Simulation summary

* Mg4Au3Sn [R-3m]: WC N(E) within ~0.2 eV of E_F 0.305 states/eV per atom
* SnPdTe₃Se [P3m1]: HSE06 N(E) within ~0.2 eV of E_F 0.328 states/eV per atom
* Sc₄Pt₃Zn [P4/mmm], +1.6% biaxial (001) strain at constant perpendicular cell length: r²SCAN N(E) within ~0.2 eV of E_F 0.484 states/eV per atom, average in-plane stress (tensile positive) 4.368 GPa
* TiNbMoAl₂ [P-1], +2% [001] uniaxial strain: LDA N(E) within ~0.2 eV of E_F 0.774 states/eV per atom
* BeHgGe₂As₄ [I-42m]: optPBE-vdW N(E) within ~0.2 eV of E_F 0.100 states/eV per atom
* GeSe [Pm-3m]: SCAN+rVV10 N(E) within ~0.2 eV of E_F 0.561 states/eV per atom, average electron speed at the Fermi level 7.924 10⁵ m/s
* CoPtNi2Si4 [I4mm], +2.4% biaxial strain in the (001) plane, other dimensions held: PBEsol N(E) within ~0.2 eV of E_F 0.397 states/eV per atom, energy difference ΔE with respect to the unstrained lattice 17.25 meV per atom, average in-plane stress (tensile positive) 8.937 GPa
* Nb₄W₅Mo [P4/mmm], -1.6% [100] uniaxial strain: r²SCAN N(E) within ~0.2 eV of E_F 0.494 states/eV per atom, energy difference ΔE with respect to the unstrained lattice 4.872 meV per atom, uniaxial tensile stress (negative in compression) -5.782 GPa
* Ti₅In₃ [Cmmm], fixed Ti₅Mg₃ cell: r²SCAN N(E) within ~0.2 eV of E_F 1.048 states/eV per atom, arithmetic mean of the Voigt and Reuss shear moduli 56.17 GPa, Young's modulus (Voigt–Reuss–Hill average) 144.0 GPa, ν_VRH 0.282, longitudinal wave velocity of the polycrystalline aggregate 5.309 km s⁻¹, v_t (polycrystal) 2.926 km s⁻¹
* alpha-WP₂, [010]–[100] shear strain: +1.12%: PBEsol N(E) within ~0.2 eV of E_F 0.274 states/eV per atom, energy difference ΔE with respect to the unstrained lattice 0.677 meV per atom, shearing stress (τ) 1.343 GPa
* Mo2RhPt [Cmmm], +6.75% shear strain between [100] and [010]: LDA N(E) within ~0.2 eV of E_F 0.744 states/eV per atom, average electron speed at the Fermi level 4.618 10⁵ m/s, energy difference ΔE with respect to the unstrained lattice 43.69 meV per atom, shearing stress (τ) 14.38 GPa
* MnTaMoIr [F-43m]: LDA N(E) within ~0.2 eV of E_F 0.891 states/eV per atom, average electron speed at the Fermi level 2.646 10⁵ m/s, spin polarization ratio near the Fermi energy 63.01 %, maximum spin magnetic moment on a single atom 2.898 μ_B
* Cu₃InSn₃Bi [Pmm2], at 4.5 GPa: mBEEF (remark: doubtful: the k-mesh, or the interpolation on it, may be too coarse) N(E) within ~0.2 eV of E_F 0.337 states/eV per atom
* BaAgCuAs₂ [P4/nmm]: PBEsol N(E) within ~0.2 eV of E_F 0.420 states/eV per atom, arithmetic mean of the Voigt and Reuss shear moduli 37.39 GPa, Young's modulus (Voigt–Reuss–Hill average) 96.51 GPa, C11 112.7 GPa, C12 58.34 GPa, C13 58.00 GPa
* NbGeO₄ [Cmmm]: r²SCAN N(E) within ~0.2 eV of E_F 0.236 states/eV per atom
* SrPdCuZn [R3m], fixed SrNiCuZn cell: optB88-vdW N(E) within ~0.2 eV of E_F 0.377 states/eV per atom, average electron speed at the Fermi level 6.496 10⁵ m/s